DFT results

* A-type La₂O₃, complex of substitutional Hf on the La site and substitutional Hf on the La site, charge +1, spin 1/2, about C1 symmetry, nucleus: Hf with 5 O at 2.02 to 2.12 Å, part of the defect and with the most spin: HSE06 (remark: this charge is never the stable one) net spin within the atom's Voronoi cell 0.128 electrons, spin-up minus spin-down s occupation in the atom's PAW sphere 0.001 electrons, integrated p spin density inside the atomic PAW sphere 0.003 electrons, integrated d spin density inside the atomic PAW sphere 0.060 electrons
* rutile SnO2 [P42/mnm], C on O's site, charge +3, spin 1/2, about C1 symmetry, nucleus: Sn with 5 O at 2.00 to 2.04 Å, 2.81 Å from the atom with the most spin: r2SCAN on HSE06 geometries (remark: this charge is never the stable one; a lower, rearranged state exists) net spin within the atom's Voronoi cell 0.046 electrons
* zinc-blende GaP [F-43m], vacancy of P next to interstitial H, charge +1, spin 1/2, about Cs symmetry, nucleus: Ga with 4 P at 2.36 to 2.38 Å, 3.87 Å from the atom with the most spin, mean of 2 alike: PBEsol on HSE06 geometries (remark: this charge is never the stable one) net spin within the atom's Voronoi cell 0.014 electrons
* monoclinic HfO2 [P21/c], Mg on Hf's site next to W on Hf's site, charge -2, spin 1, about C1 symmetry, nucleus: Hf with 7 O at 2.06 to 2.25 Å, 3.41 Å from the atom with the most spin: DD-PBE0 on HSE06 geometries net spin within the atom's Voronoi cell 0.005 electrons
* hafnon (HfO₄Si), complex of substitutional La on the Hf site and substitutional La on the Hf site, charge 0, spin 1, about C1 symmetry, nucleus: Hf with 8 O at 2.03 to 2.30 Å, 2.09 Å from the atom with the most spin: HSE06 (remark: the defect's images may have set the spin's place) net spin within the atom's Voronoi cell -0.012 electrons, integrated p spin density inside the atomic PAW sphere -0.001 electrons, integrated d spin density inside the atomic PAW sphere -0.012 electrons
* 4H-CSi, complex of a C interstitial and substitutional Mg on the Si site, 4H polytype, charge +1, spin 1/2, on the quasi-cubic site of Si, about Cs symmetry, nucleus: Si with 4 C at 1.87 to 1.88 Å, 2.52 Å from the atom with the most spin, mean of 2 alike: HSE06 net spin within the atom's Voronoi cell 0.023 electrons, spin-up minus spin-down s occupation in the atom's PAW sphere 0.005 electrons, integrated p spin density inside the atomic PAW sphere 0.003 electrons, integrated d spin density inside the atomic PAW sphere 0.008 electrons
* anatase (O₂Ti), substitutional vanadium on the Ti site, charge 0, spin 1/2, about Cs symmetry, nucleus: Ti with 6 O at 1.90 to 1.99 Å, 3.77 Å from the atom with the most spin, mean of 2 alike: r2SCAN on HSE06 geometries net spin within the atom's Voronoi cell 0.010 electrons
* diamond cubic Si, complex of substitutional Se and substitutional Au, charge +2, spin 1/2, about Cs symmetry, nucleus: Si with 3 Si at 2.32 to 2.38 Å and 1 Au at 2.43 Å, 4.04 Å from the atom with the most spin, mean of 2 alike: r2SCAN on HSE06 geometries net spin within the atom's Voronoi cell 0.075 electrons
* α-quartz O₂Si, complex of substitutional Sn on the Si site and substitutional Al on the Si site, charge +1, spin 1, about C1 symmetry, nucleus: Sn with 4 O at 1.87 to 2.05 Å, part of the defect, 2.05 Å from the atom with the most spin: r2SCAN on HSE06 geometries (remark: HSE06, which gave the structure, may spread the hole too far) net spin within the atom's Voronoi cell -0.008 electrons
* wurtzite AlN [P63mc], Ge on Al's site next to a vacancy of N, charge -3, spin 1/2, about Cs symmetry, nucleus: Al with 4 N at 1.83 to 2.02 Å, 2.77 Å from the atom with the most spin: DD-PBE0 on HSE06 geometries net spin within the atom's Voronoi cell -0.001 electrons
* monoclinic O₂Zr, complex of an O interstitial and substitutional Ti on the Zr site, charge +1, spin 1/2, about C1 symmetry, nucleus: Ti with 7 O at 1.87 to 2.35 Å, part of the defect, 2.98 Å from the atom with the most spin: r2SCAN on HSE06 geometries net spin within the atom's Voronoi cell -0.007 electrons
* hafnium zirconium oxide HfZrO₄ [Pc], complex of substitutional Y on the Hf site and substitutional W on the Hf site, polar orthorhombic phase, Hf and Zr in alternate (001) planes, charge -1, spin 1, about C1 symmetry, nucleus: Zr with 7 O at 2.05 to 2.24 Å, 3.43 Å from the atom with the most spin: PBEsol on HSE06 geometries net spin within the atom's Voronoi cell 0.012 electrons
* cubic O₃Y₂ [Ia3̄], substitutional Al on the Y site, charge +1, spin 1/2, on the Y site with 6 O at a mean 2.28 Å, about C1 symmetry, nucleus: Y with 6 O at 2.21 to 2.35 Å, 2.32 Å from the atom with the most spin: PBEsol on HSE06 geometries net spin within the atom's Voronoi cell -0.006 electrons
* zinc-blende GaAs [F-43m], B on Ga's site next to a vacancy of Ga, charge -1, spin 1, about Cs symmetry, nucleus: As with 3 Ga at 2.44 to 2.46 Å, 3.78 Å from the atom with the most spin, mean of 2 alike: HSE06 net spin within the atom's Voronoi cell 0.369 electrons, spin-up minus spin-down s occupation in the atom's PAW sphere 0.023 electrons, integrated p spin density inside the atomic PAW sphere 0.186 electrons
* α-Al₂O₃ [R3̄c], Ir at an interstitial site, charge -2, spin 1/2, about C1 symmetry, nucleus: Ir with 4 Al at 2.21 to 2.53 Å and 4 O at 2.28 to 2.51 Å, part of the defect and with the most spin: r2SCAN on HSE06 geometries (remark: a lower, rearranged state exists) net spin within the atom's Voronoi cell 0.639 electrons
* sinoite (N₂OSi₂), substitutional Ni on the Si site, charge +1, spin 5/2, about C1 symmetry, nucleus: Si with 1 O at 1.61 Å and 3 N at 1.71 to 1.75 Å, 3.04 Å from the atom with the most spin, mean of 2 alike: DD-PBE0 on HSE06 geometries net spin within the atom's Voronoi cell 0.005 electrons